Relaxed structures from a DFT study of one HCl molecule in amorphous TiSi2O6

They can include metastable forms, forms that only their symmetry keeps from distorting, and reference structures, such as a clean host or a free molecule. Many lattices were held, and may come from another functional. Learned potentials proposed many of the starting structures, and made any amorphous part.

A cell of the film with one added HCl (1 Cl, 1 H, 72 O, 24 Si and 12 Ti atoms), relaxed in r2SCAN+rVV10:
110
Lattice="11.795 0.0352 -0.0403 0.0325 11.7829 0.3446 -0.0397 0.3433 11.582" pbc="T T T"
O 5.905 0.883 0.148
Si 4.36 0.542 0.532
O 3.541 1.919 0.514
Si 5.554 5.426 0.472
O 10.835 1.645 0.66
Si 9.494 2.538 0.726
Si 7.369 0.53 0.772
Si 0.046 0.337 0.888
O 1.625 4.216 1.084
O 2.982 7.329 1.092
O 0.426 7.98 1.058
O 4.515 4.488 1.251
O 8.216 1.788 1.408
O 9.737 3.952 1.416
O 6.177 6.485 1.535
Ti 3.183 3.318 1.585
O 1.305 0.657 1.877
O 11.006 10.958 1.879
O 10.829 6.179 2.206
O 7.104 11.301 2.351
O 4.483 11.695 2.405
Si 11.731 7.482 2.478
Si 9.764 5.039 2.593
O 2.656 9.675 2.64
O 8.321 5.69 2.83
Ti 2.853 7.924 2.813
Si 6.817 6.227 3
O 3.303 2.691 3.224
O 10.848 8.64 3.171
Si 11.042 10.24 3.339
Si 5.799 11.355 3.334
O 1.287 7.178 3.38
Ti 2.143 11.275 3.411
O 5.879 5.161 3.782
O 10.248 4.292 3.945
O 6.87 7.611 3.851
O 4.263 7.667 3.911
O 5.948 0.766 4.078
O 5.629 9.953 4.085
O 0.626 10.595 4.143
O 9.822 10.743 4.236
O 3.058 0.216 4.378
Si 5.589 8.388 4.475
O 7.132 3.074 4.64
O 8.472 0.847 4.96
Ti 3.366 1.964 4.952
Si 5.947 4.131 5.023
Si 7.022 1.515 5.066
O 1.703 2.477 5.408
O 4.624 3.317 5.421
Si 10.484 4.861 5.422
O 11.34 6.271 5.465
Si 9.356 11.313 5.651
O 9.126 5.525 6.074
O 5.601 8.23 6.085
O 6.39 5.012 6.339
O 8.44 10.16 6.328
O 11.118 3.734 6.364
O 6.512 1.434 6.582
O 10.586 11.706 6.623
O 3.812 1.095 6.759
Ti 10.395 7.134 6.771
Ti 0.87 2.906 6.912
O 8.475 7.646 7.238
O 4.179 10.162 7.21
Ti 7.687 5.708 7.314
O 11.042 8.74 7.295
Si 5.241 8.981 7.472
Si 8.168 9.238 7.626
Si 10.99 0.36 7.778
O 0.388 1.401 7.797
O 2.025 3.967 7.804
Ti 5.466 1.735 8.046
Si 3.805 11.529 8.001
O 6.653 9.497 8.076
O 10.857 6.193 8.22
O 8.363 4.449 8.39
O 9.697 1.017 8.508
O 4.116 5.487 8.487
O 4.662 7.958 8.565
O 4.298 2.931 8.797
Si 3.264 4.158 8.826
Si 10.767 9.362 8.803
O 9.155 9.651 8.838
O 11.506 10.801 8.936
O 2.466 11.363 8.88
O 6.683 6.199 8.966
O 5.062 11.869 9.024
O 6.945 2.098 9.128
Si 5.082 6.548 9.217
Ti 8.516 1.633 9.704
O 11.173 8.283 9.919
Ti 10.983 6.421 9.992
Ti 8.017 4.947 10.14
O 2.595 4.349 10.297
H 5.81 10.537 10.383
O 11.689 4.762 10.498
O 9.246 6.164 10.539
Ti 2.057 11.093 10.622
O 8.976 3.212 10.738
O 4.832 6.554 10.809
O 1.972 9.293 10.779
O 1.313 6.648 10.859
O 8.262 0.462 11.074
Si 1.377 4.989 11.131
Cl 6.11 9.671 11.299
O 6.725 4.875 11.409
O 0.654 11.999 11.384
O 3.532 11.631 11.523
Si 1.682 8.017 11.708

A cell of the film with one added HCl (1 Cl, 1 H, 72 O, 24 Si and 12 Ti atoms), relaxed in r2SCAN+rVV10:
110
Lattice="11.795 0.0352 -0.0403 0.0325 11.7829 0.3446 -0.0397 0.3433 11.582" pbc="T T T"
O 5.941 0.793 0.163
Si 5.57 5.544 0.373
Si 4.385 0.463 0.526
O 3.574 1.842 0.467
Si 7.39 0.364 0.768
O 10.928 1.572 0.808
Si 9.544 2.375 0.833
Si 0.122 0.237 0.938
O 1.707 4.163 1.05
O 4.604 4.455 1.05
O 0.416 7.844 1.076
O 2.995 7.264 1.151
O 9.632 3.854 1.449
O 8.271 1.577 1.451
Ti 3.292 3.294 1.499
O 6.064 6.552 1.553
O 1.392 0.542 1.909
O 11.07 10.855 1.903
O 10.811 6.065 2.257
O 7.082 11.112 2.313
O 4.48 11.627 2.405
Si 11.721 7.37 2.508
Si 9.675 4.986 2.612
O 8.252 5.711 2.732
O 2.683 9.57 2.742
Ti 2.852 7.818 2.892
Si 6.75 6.232 2.986
O 3.408 2.71 3.154
O 10.872 8.555 3.201
Si 5.798 11.259 3.32
O 1.278 7.061 3.408
Si 11.071 10.154 3.375
Ti 2.184 11.193 3.482
O 5.848 5.116 3.731
O 6.816 7.554 3.938
O 6.012 0.689 4.015
O 10.049 4.25 4.001
O 4.223 7.567 4.042
O 5.561 9.882 4.09
O 0.641 10.531 4.194
O 9.828 10.672 4.241
O 3.073 0.248 4.402
O 7.119 3.037 4.565
Si 5.538 8.342 4.566
O 8.508 0.85 4.924
Ti 3.336 2.023 4.909
Si 7.036 1.482 5.01
Si 5.958 4.109 4.987
O 1.659 2.569 5.28
O 4.627 3.318 5.399
O 11.243 6.222 5.448
Si 10.364 4.82 5.47
Si 9.365 11.304 5.633
O 9.075 5.493 6.221
O 5.547 8.308 6.182
O 6.418 4.962 6.303
O 11.07 3.691 6.363
O 8.412 10.208 6.355
O 6.485 1.412 6.514
O 10.604 11.7 6.589
O 3.698 1.289 6.785
Ti 0.871 2.915 6.836
Ti 10.35 7.087 6.787
O 4.31 10.443 7.147
O 8.452 7.687 7.222
O 11.011 8.723 7.254
Ti 7.514 5.846 7.39
Si 5.209 9.164 7.526
Si 8.153 9.267 7.64
Si 11.038 0.355 7.731
O 0.439 1.387 7.716
O 2.01 3.976 7.74
Ti 5.496 1.923 7.968
Si 3.797 11.715 8.014
O 10.87 6.19 8.245
O 6.66 9.543 8.153
O 9.758 1.005 8.5
O 3.75 5.834 8.464
O 6.317 6.585 8.547
O 4.492 3.32 8.605
O 4.4 8.322 8.643
O 4.965 0.375 8.71
Si 3.242 4.322 8.729
O 8.184 4.721 8.677
Si 10.807 9.355 8.758
O 9.181 9.652 8.848
O 11.547 10.793 8.881
O 2.493 11.358 8.895
O 7.04 2.108 9.054
Si 4.827 6.835 9.127
Ti 8.528 1.51 9.695
O 11.251 8.312 9.888
Ti 11.105 6.445 10.001
O 2.632 4.29 10.243
Ti 8.348 4.824 10.435
O 11.745 4.725 10.476
H 8.234 9.483 10.62
Ti 2.099 11.033 10.631
O 9.45 6.202 10.703
O 4.825 6.69 10.739
O 9.075 3.023 10.819
O 1.987 9.243 10.842
O 1.379 6.604 10.851
Si 1.432 4.932 11.1
O 6.833 5.102 11.331
O 0.699 11.945 11.409
O 8.292 12.094 11.393
Cl 7.498 8.919 11.516
O 3.588 11.516 11.534
Si 1.708 7.954 11.754

A cell of the film with one added HCl (1 Cl, 1 H, 72 O, 24 Si and 12 Ti atoms), relaxed in r2SCAN+rVV10:
110
Lattice="11.795 0.0352 -0.0403 0.0325 11.7829 0.3446 -0.0397 0.3433 11.582" pbc="T T T"
O 5.924 0.816 0.178
Si 5.592 5.554 0.372
Si 4.368 0.48 0.537
O 3.559 1.86 0.483
Si 7.373 0.377 0.777
O 10.919 1.549 0.825
Si 9.542 2.363 0.839
Si 0.111 0.213 0.955
O 1.699 4.188 1.066
O 4.605 4.494 1.064
O 3.015 7.274 1.127
O 0.447 7.86 1.09
O 8.261 1.581 1.462
Ti 3.291 3.323 1.503
O 9.645 3.842 1.452
O 6.141 6.567 1.524
O 1.383 0.514 1.925
O 11.057 10.836 1.93
O 10.854 6.045 2.232
O 7.065 11.106 2.306
O 4.467 11.628 2.409
Si 11.75 7.353 2.506
Si 9.709 4.979 2.608
O 8.301 5.727 2.732
O 2.693 9.562 2.754
Ti 2.884 7.816 2.868
Si 6.796 6.246 2.975
O 3.392 2.729 3.152
O 10.894 8.525 3.214
Si 5.786 11.262 3.321
O 1.307 7.03 3.408
Si 11.067 10.127 3.398
Ti 2.175 11.178 3.506
O 5.894 5.122 3.711
O 4.297 7.536 3.944
O 6.864 7.566 3.931
O 6.002 0.696 4.012
O 10.081 4.253 4.003
O 5.563 9.883 4.09
O 0.634 10.512 4.215
O 9.816 10.612 4.271
O 3.068 0.262 4.401
Si 5.565 8.336 4.544
O 7.135 3.033 4.56
O 8.5 0.824 4.904
Ti 3.34 2.035 4.907
Si 7.038 1.478 5.006
Si 5.977 4.113 4.969
O 1.668 2.585 5.292
O 4.639 3.328 5.372
O 11.232 6.253 5.439
H 1.435 7.305 5.44
Si 10.373 4.839 5.471
Si 9.346 11.278 5.647
O 9.074 5.498 6.215
O 5.538 8.291 6.158
O 6.42 4.963 6.292
O 11.085 3.721 6.374
Cl 2.103 7.878 6.39
O 8.379 10.21 6.386
O 6.493 1.417 6.513
O 10.586 11.691 6.594
O 3.711 1.285 6.778
Ti 0.869 2.914 6.846
Ti 10.324 7.106 6.798
O 4.294 10.428 7.136
O 8.432 7.684 7.234
O 10.941 8.743 7.272
Ti 7.513 5.84 7.386
Si 5.187 9.141 7.504
Si 11.024 0.349 7.733
O 0.426 1.38 7.709
Si 8.131 9.264 7.675
O 2.008 3.958 7.767
Ti 5.5 1.904 7.974
Si 3.795 11.706 8.002
O 10.855 6.2 8.248
O 6.624 9.514 8.161
O 9.749 1.01 8.502
O 3.767 5.795 8.497
O 6.319 6.577 8.546
O 4.48 3.28 8.632
O 4.377 8.294 8.619
O 4.97 0.349 8.698
O 8.185 4.708 8.668
Si 3.24 4.294 8.758
Si 10.761 9.364 8.787
O 9.145 9.65 8.882
O 11.525 10.793 8.896
O 2.488 11.372 8.891
O 7.038 2.095 9.066
Si 4.83 6.823 9.126
Ti 8.52 1.483 9.707
O 11.24 8.314 9.9
Ti 11.092 6.452 10.003
O 2.622 4.279 10.27
Ti 8.349 4.803 10.426
O 11.733 4.733 10.487
Ti 2.092 11.043 10.626
O 9.43 6.201 10.7
O 4.859 6.72 10.743
O 9.076 3.004 10.825
O 1.375 6.61 10.849
O 1.993 9.25 10.827
Si 1.42 4.939 11.111
O 6.828 5.078 11.316
O 0.684 11.925 11.425
O 8.267 12.077 11.411
O 3.576 11.536 11.534
Si 1.719 7.962 11.739

A cell of the film with one added HCl (1 Cl, 1 H, 72 O, 24 Si and 12 Ti atoms), relaxed in r2SCAN+rVV10:
110
Lattice="11.795 0.0352 -0.0403 0.0325 11.7829 0.3446 -0.0397 0.3433 11.582" pbc="T T T"
O 5.93 0.81 0.175
Si 5.575 5.552 0.363
Si 4.375 0.471 0.532
O 3.56 1.848 0.468
Cl 8.555 8.626 0.589
Si 7.381 0.38 0.777
O 10.927 1.573 0.81
Si 9.545 2.379 0.83
Si 0.118 0.235 0.948
O 4.606 4.464 1.038
O 1.707 4.165 1.058
O 0.427 7.854 1.076
O 3.004 7.27 1.151
O 9.632 3.863 1.436
O 8.27 1.588 1.454
Ti 3.296 3.303 1.501
O 6.077 6.561 1.536
O 1.389 0.541 1.917
O 11.061 10.865 1.927
O 10.819 6.066 2.247
O 7.069 11.13 2.323
O 4.466 11.633 2.41
Si 11.728 7.371 2.502
Si 9.679 4.993 2.602
O 8.259 5.721 2.728
O 2.674 9.57 2.753
Ti 2.855 7.818 2.894
Si 6.754 6.239 2.973
O 3.415 2.712 3.153
O 10.886 8.55 3.214
Si 5.783 11.27 3.327
O 1.285 7.051 3.401
Si 11.064 10.15 3.391
Ti 2.175 11.193 3.493
O 5.854 5.117 3.714
O 6.816 7.561 3.925
O 5.991 0.699 4.026
O 10.051 4.253 3.99
O 4.224 7.57 4.049
O 5.555 9.888 4.091
O 0.632 10.538 4.21
O 9.814 10.637 4.266
O 3.072 0.248 4.407
O 7.124 3.037 4.559
Si 5.541 8.348 4.563
O 8.495 0.832 4.917
Ti 3.343 2.023 4.908
Si 7.032 1.484 5.011
Si 5.963 4.112 4.972
O 1.667 2.568 5.281
O 4.633 3.322 5.392
O 11.245 6.222 5.441
Si 10.366 4.82 5.46
Si 9.355 11.293 5.649
O 9.079 5.493 6.216
O 5.565 8.317 6.18
O 6.421 4.971 6.284
O 11.071 3.687 6.35
O 8.408 10.215 6.404
O 6.492 1.422 6.519
O 10.6 11.705 6.589
O 3.706 1.29 6.787
Ti 0.868 2.91 6.833
Ti 10.353 7.084 6.782
O 8.454 7.681 7.23
O 4.325 10.447 7.151
O 11.006 8.724 7.251
Ti 7.515 5.844 7.381
Si 5.215 9.161 7.527
Si 11.035 0.352 7.733
O 0.435 1.385 7.719
O 2.003 3.969 7.747
Si 8.156 9.254 7.676
Ti 5.498 1.928 7.971
Si 3.803 11.717 8.018
O 10.887 6.185 8.235
O 6.658 9.517 8.189
O 9.755 0.995 8.507
O 3.737 5.828 8.466
O 6.309 6.578 8.535
O 4.49 3.321 8.607
O 4.386 8.313 8.626
O 4.968 0.379 8.715
Si 3.234 4.315 8.734
O 8.179 4.713 8.664
Si 10.815 9.345 8.76
O 9.187 9.61 8.89
O 11.546 10.788 8.88
O 2.498 11.36 8.897
O 7.038 2.117 9.059
Si 4.819 6.83 9.115
Ti 8.522 1.505 9.697
O 11.281 8.302 9.882
Ti 11.114 6.438 9.993
O 2.63 4.283 10.249
Ti 8.349 4.816 10.422
O 11.746 4.722 10.483
Ti 2.098 11.033 10.634
O 9.447 6.2 10.67
O 4.836 6.706 10.729
O 9.078 3.019 10.815
O 1.999 9.242 10.839
O 1.386 6.601 10.856
H 8.716 9.284 10.938
Si 1.433 4.93 11.107
O 6.835 5.108 11.317
O 0.694 11.932 11.421
O 8.269 12.101 11.397
O 3.586 11.521 11.536
Si 1.716 7.955 11.753

A cell of the film with one added HCl (1 Cl, 1 H, 72 O, 24 Si and 12 Ti atoms), relaxed in r2SCAN+rVV10:
110
Lattice="11.795 0.0352 -0.0403 0.0325 11.7829 0.3446 -0.0397 0.3433 11.582" pbc="T T T"
O 5.896 0.879 0.163
Si 5.571 5.616 0.356
Si 4.343 0.532 0.526
O 3.528 1.909 0.473
Si 7.347 0.427 0.745
O 10.903 1.605 0.807
Si 9.521 2.411 0.816
Si 0.096 0.268 0.936
O 4.598 4.534 1.034
O 1.694 4.232 1.06
O 0.396 7.912 1.059
O 2.983 7.348 1.171
O 8.245 1.62 1.436
O 9.606 3.894 1.426
Ti 3.285 3.372 1.498
O 6.095 6.627 1.522
O 1.363 0.566 1.912
O 11.039 10.889 1.903
O 10.776 6.114 2.202
O 7.04 11.146 2.267
O 4.445 11.677 2.396
Si 11.704 7.402 2.478
Si 9.659 5.028 2.588
O 8.241 5.752 2.726
O 2.636 9.609 2.787
Ti 2.819 7.854 2.927
Si 6.744 6.289 2.971
O 3.4 2.776 3.147
O 10.874 8.586 3.204
Si 5.769 11.3 3.294
O 1.252 7.027 3.357
Si 11.034 10.19 3.375
Ti 2.139 11.234 3.507
O 5.837 5.165 3.701
O 6.825 7.6 3.939
O 5.999 0.725 3.99
O 10.049 4.301 3.978
O 4.254 7.573 3.989
O 5.54 9.919 4.059
O 0.58 10.597 4.219
O 9.773 10.683 4.233
O 3.04 0.313 4.404
O 7.1 3.077 4.537
Si 5.532 8.384 4.548
O 8.484 0.889 4.918
Ti 3.314 2.088 4.901
Si 7.011 1.524 4.992
Si 5.947 4.159 4.959
O 1.642 2.652 5.265
O 4.614 3.376 5.383
O 11.219 6.269 5.445
Si 10.343 4.865 5.454
Si 9.326 11.333 5.626
O 9.055 5.536 6.209
Cl 2.136 8.35 6.185
O 5.515 8.372 6.165
O 11.04 3.732 6.349
O 6.411 5.007 6.276
H 1.022 8.978 6.358
O 8.372 10.249 6.359
O 6.449 1.465 6.493
O 10.579 11.726 6.569
O 3.67 1.368 6.782
Ti 0.848 2.97 6.824
Ti 10.323 7.119 6.787
O 4.353 10.548 7.149
O 8.432 7.727 7.222
O 10.992 8.774 7.235
Ti 7.488 5.898 7.379
Si 5.193 9.229 7.514
Si 11.015 0.398 7.707
O 0.417 1.429 7.681
O 1.971 4.033 7.747
Si 8.136 9.309 7.654
Ti 5.475 2.015 7.948
Si 3.79 11.796 8.013
O 10.855 6.237 8.246
O 6.643 9.565 8.167
O 9.739 1.05 8.479
O 3.69 5.912 8.476
O 6.267 6.626 8.512
O 4.47 3.411 8.585
O 4.378 8.395 8.635
O 4.938 0.485 8.72
Si 3.204 4.391 8.729
O 8.173 4.797 8.679
Si 10.784 9.407 8.749
O 9.173 9.691 8.84
O 11.54 10.84 8.855
O 2.485 11.41 8.88
O 7.033 2.19 9.02
Si 4.789 6.904 9.112
Ti 8.5 1.551 9.67
O 11.264 8.366 9.866
Ti 11.093 6.51 10.003
O 2.606 4.34 10.248
Ti 8.353 4.878 10.435
O 11.724 4.793 10.493
Ti 2.078 11.086 10.616
O 9.431 6.281 10.7
O 4.83 6.775 10.727
O 9.061 3.058 10.801
O 1.987 9.299 10.836
O 1.378 6.665 10.858
O 8.196 0.357 11.021
Si 1.416 4.995 11.109
O 6.826 5.164 11.307
O 0.671 11.98 11.405
O 3.558 11.585 11.523
Si 1.703 8.018 11.758

A cell of the film with one added HCl (1 Cl, 1 H, 72 O, 24 Si and 12 Ti atoms), relaxed in r2SCAN+rVV10:
110
Lattice="11.795 0.0352 -0.0403 0.0325 11.7829 0.3446 -0.0397 0.3433 11.582" pbc="T T T"
O 5.926 0.808 0.245
Si 5.581 5.545 0.38
O 3.553 1.832 0.474
Si 4.363 0.456 0.552
O 10.941 1.508 0.718
Si 7.38 0.377 0.843
Si 0.114 0.166 0.925
Si 9.578 2.338 0.864
O 1.717 4.183 1.142
O 4.624 4.466 1.083
O 0.529 7.889 1.104
O 3.083 7.259 1.152
O 8.3 1.565 1.509
Ti 3.311 3.292 1.51
O 9.695 3.816 1.482
O 6.104 6.581 1.525
O 1.419 0.454 1.856
O 11.03 10.833 1.944
O 10.902 6.049 2.167
O 7.044 11.137 2.395
O 4.422 11.592 2.43
Si 0.021 7.3 2.537
Si 9.735 5.019 2.57
O 8.334 5.794 2.621
O 2.695 9.49 2.843
Si 6.826 6.263 2.945
Ti 2.915 7.742 2.915
O 3.458 2.666 3.14
O 10.97 8.5 3.217
O 1.35 6.953 3.402
Si 11.07 10.102 3.401
Si 5.737 11.261 3.374
Ti 2.224 11.163 3.466
O 5.995 5.099 3.698
Cl 11.135 1.753 3.899
O 6.87 7.577 3.912
O 10.054 4.373 4.011
H 11.754 0.624 4.078
O 5.869 0.707 4.078
O 4.29 7.499 4.063
O 5.532 9.869 4.127
O 0.622 10.587 4.201
O 9.811 10.482 4.314
O 3.013 0.245 4.418
O 7.192 2.971 4.544
Si 5.582 8.319 4.579
O 8.375 0.641 4.87
Ti 3.434 2.02 4.911
Si 7.001 1.435 5.027
Si 6.067 4.088 4.953
O 1.841 2.699 5.347
O 4.716 3.319 5.347
Si 10.406 4.892 5.484
O 11.266 6.301 5.492
Si 9.273 11.153 5.663
O 5.613 8.274 6.195
O 6.503 4.921 6.283
O 9.117 5.511 6.273
O 11.13 3.759 6.351
O 8.32 10.073 6.403
O 6.53 1.442 6.558
O 10.465 11.591 6.656
O 3.79 1.25 6.776
Ti 0.882 2.899 6.829
Ti 10.373 7.089 6.88
O 4.339 10.391 7.157
O 11.012 8.722 7.336
Ti 7.542 5.804 7.429
O 8.471 7.628 7.371
Si 5.214 9.097 7.544
O 0.408 1.318 7.581
Si 10.997 0.316 7.738
Si 8.131 9.207 7.755
O 1.946 3.874 7.897
Ti 5.519 1.888 8.019
Si 3.84 11.678 8.01
O 10.93 6.173 8.318
O 6.629 9.444 8.267
O 3.709 5.742 8.51
O 6.277 6.5 8.539
O 9.777 1.017 8.56
O 4.349 8.231 8.599
O 5.002 0.317 8.722
O 4.46 3.237 8.681
O 8.207 4.684 8.715
Si 3.21 4.238 8.829
Si 10.788 9.359 8.838
O 9.172 9.661 8.912
O 11.547 10.79 8.923
O 2.517 11.362 8.881
O 7.048 2.073 9.118
Si 4.794 6.763 9.12
Ti 8.529 1.462 9.761
O 11.247 8.315 9.965
Ti 11.113 6.449 10.072
O 2.633 4.253 10.356
Ti 8.365 4.798 10.473
O 11.733 4.729 10.586
Ti 2.122 11.001 10.614
O 9.437 6.202 10.741
O 4.832 6.677 10.738
O 2.075 9.205 10.804
O 9.06 2.994 10.865
O 1.408 6.591 10.893
Si 1.428 4.926 11.187
O 6.837 5.088 11.341
O 0.688 11.83 11.408
O 3.596 11.505 11.538
O 8.254 12.058 11.468
Si 1.793 7.948 11.758

A cell of the film with one added HCl (1 Cl, 1 H, 72 O, 24 Si and 12 Ti atoms), relaxed in r2SCAN+rVV10:
110
Lattice="11.7657 0.1765 -0.2044 0.1759 11.9293 0.0032 -0.2019 0.0015 11.8138" pbc="T T T"
O 9.071 7.567 0.131
O 11.732 0.549 0.403
Si 7.577 8.216 0.479
O 7.008 2.278 0.557
O 10.148 10.596 0.681
O 3.538 2.408 0.754
O 9.722 2.453 0.837
Si 4.868 7.305 1.094
O 6.499 7.28 1.239
O 4.349 8.834 1.211
O 7.612 9.635 1.241
Ti 11.562 2.142 1.295
Ti 3.056 10.077 1.382
Si 8.324 2.064 1.483
O 8.224 0.466 1.919
Ti 8.876 10.702 1.922
Si 2.84 2.892 2.125
O 2.527 4.499 2.099
O 1.553 9.284 2.06
O 1.456 2.131 2.342
O 4.253 6.459 2.302
O 3.766 11.393 2.4
Cl 10.969 4.74 2.635
H 9.773 4.253 2.726
O 8.165 2.946 2.857
O 11.133 8.306 2.931
Si 2.938 5.789 2.962
O 1.709 6.842 3.044
O 10.914 1.52 3.074
O 3.988 2.638 3.244
Si 0.999 8.282 3.2
O 9.075 9.817 3.7
O 6.438 10.811 3.653
O 8.854 7.209 3.896
Ti 4.633 11.174 3.95
Si 9.945 8.397 4.026
O 6.332 1.884 4.343
Si 7.857 2.371 4.346
O 3.342 5.366 4.461
Si 10.518 1.14 4.565
Si 4.751 2.164 4.576
O 3.96 9.659 4.596
O 8.859 1.138 4.707
O 1.279 8.954 4.668
O 5.952 5.631 4.917
Ti 7.457 10.109 4.908
O 11.135 11.5 4.894
O 4.16 0.708 4.995
Ti 7.362 6.809 4.958
O 6.728 8.468 5.155
O 8.133 3.588 5.391
Si 4.551 4.984 5.463
O 10.595 8.643 5.513
O 4.651 3.374 5.644
O 11.056 2.031 5.83
Ti 0.213 9.966 5.855
Ti 3.034 9.302 6.144
O 6.947 11.213 6.265
O 8.289 6.331 6.42
O 1.764 10.57 6.498
Ti 8.539 4.562 6.84
O 2.54 7.661 6.768
O 4.135 5.578 6.901
O 8.588 9.486 6.904
O 10.297 4.303 7.27
O 4.294 9.751 7.333
O 1.471 5.318 7.397
Si 2.798 6.249 7.526
Ti 10.108 8.552 7.615
Si 7.627 10.606 7.622
Ti 10.936 2.226 7.66
O 10.873 6.95 7.702
O 11.468 9.889 7.686
O 7.268 4.374 8.094
Ti 11.671 5.35 8.082
O 11.391 0.536 8.165
O 9.285 2.157 8.433
O 8.509 11.677 8.405
O 6.547 9.961 8.604
Si 4.956 9.813 8.804
O 0.312 3.038 8.967
Si 0.252 10.869 8.977
O 3.088 6.45 9.107
O 1.852 10.855 9.134
Si 8.528 1.043 9.346
O 5.689 6.116 9.348
O 9.428 8.544 9.321
Si 7.019 5.228 9.448
O 8.316 6.203 9.631
O 4.555 8.505 9.635
O 4.416 11.094 9.629
O 7.12 1.654 9.82
Si 4.408 6.927 9.901
O 0.192 5.203 10.083
O 11.363 10.717 10.215
Si 2.941 11.468 10.168
O 2.675 1.133 10.312
Si 8.517 7.655 10.313
O 4.846 2.651 10.512
Si 0.732 3.69 10.463
O 2.367 3.692 10.473
O 9.346 0.554 10.646
O 6.95 4.198 10.678
O 7.051 8.349 10.683
Si 6.417 2.679 10.857
Si 3.311 2.475 10.97
Si 10.654 11.591 11.39
O 4.232 6.671 11.487
O 2.615 10.767 11.584
O 0.135 3.019 11.774

A cell of the film with one added HCl (1 Cl, 1 H, 72 O, 24 Si and 12 Ti atoms), relaxed in r2SCAN+rVV10:
110
Lattice="11.7657 0.1765 -0.2044 0.1759 11.9293 0.0032 -0.2019 0.0015 11.8138" pbc="T T T"
O 9.037 7.525 0.317
O 11.718 0.552 0.429
O 7.067 2.14 0.504
Si 7.562 8.276 0.488
O 10.2 10.535 0.584
O 3.51 2.366 0.74
O 9.751 2.582 0.886
Si 4.808 7.415 1.062
O 4.268 8.939 1.097
O 7.6 9.739 1.174
Ti 11.557 2.148 1.278
O 6.432 7.421 1.251
Ti 2.926 10.11 1.381
Si 8.359 2.079 1.484
Ti 8.957 10.689 1.844
O 8.389 0.462 1.893
O 2.616 4.556 2.006
Si 2.847 2.939 2.096
O 1.488 9.325 2.163
O 4.178 6.629 2.302
O 1.417 2.276 2.353
O 3.589 11.428 2.43
O 8.037 2.903 2.844
Si 2.908 5.846 2.917
O 1.62 6.822 3.031
O 11.072 8.314 2.952
O 10.919 1.567 3.052
O 3.984 2.654 3.222
Si 0.937 8.266 3.246
O 8.992 9.8 3.637
O 6.244 10.891 3.626
O 8.829 7.185 3.889
Si 9.881 8.404 4.042
Ti 4.451 11.224 3.976
Si 7.803 2.345 4.339
O 6.28 1.842 4.417
O 3.313 5.395 4.409
Si 10.49 1.129 4.518
Si 4.706 2.189 4.584
O 8.836 1.127 4.661
O 1.209 8.879 4.741
O 3.869 9.688 4.661
Ti 7.366 10.141 4.736
O 5.936 5.648 4.812
O 11.094 11.478 4.804
O 4.051 0.767 5.029
Ti 7.352 6.803 4.953
O 6.754 8.495 5.134
O 8.089 3.544 5.4
Si 4.538 5.031 5.395
O 10.476 8.713 5.529
O 4.613 3.427 5.621
O 11.045 2.002 5.785
Ti 0.13 9.957 5.846
Ti 2.978 9.365 6.235
O 7.251 11.091 6.253
O 8.25 6.26 6.399
O 1.68 10.614 6.479
Ti 8.56 4.514 6.823
O 4.175 5.679 6.823
O 2.533 7.725 6.898
O 10.346 4.258 7.19
O 8.549 9.155 7.338
O 1.525 5.311 7.351
O 4.234 9.905 7.399
Si 2.838 6.263 7.528
Ti 10.953 2.214 7.605
O 10.887 6.862 7.662
O 11.471 9.886 7.687
Si 7.712 10.498 7.703
Ti 10.171 8.492 7.84
O 11.467 0.547 8.089
O 7.372 4.347 8.151
Ti -0.047 5.117 8.215
O 9.306 2.105 8.378
O 8.646 11.574 8.442
O 6.489 10.147 8.653
O 0.324 3.055 8.934
Si 4.932 9.845 8.856
Si 0.295 10.881 8.925
O 3.171 6.332 9.108
O 1.889 10.835 9.107
Si 8.562 1.001 9.317
O 5.776 6.053 9.407
Si 7.109 5.175 9.517
O 4.646 8.425 9.528
O 9.747 8.368 9.607
O 7.123 1.589 9.737
O 8.409 6.129 9.773
Si 4.473 6.873 9.89
O 4.378 10.989 9.852
O 0.263 5.207 10.05
O 11.381 10.805 10.156
Si 2.886 11.46 10.221
O 2.674 1.134 10.266
Si 0.768 3.673 10.433
O 4.872 2.595 10.52
O 2.4 3.678 10.455
Si 8.651 7.567 10.473
O 9.363 0.621 10.67
O 7.007 4.103 10.705
H 0.791 6.629 10.713
O 7.195 8.357 10.663
Si 6.452 2.588 10.826
Si 3.329 2.449 10.955
Cl 1.047 7.871 11.098
Si 10.672 11.611 11.357
O 4.264 6.688 11.48
O 2.384 10.88 11.637
O 0.142 3.019 11.736
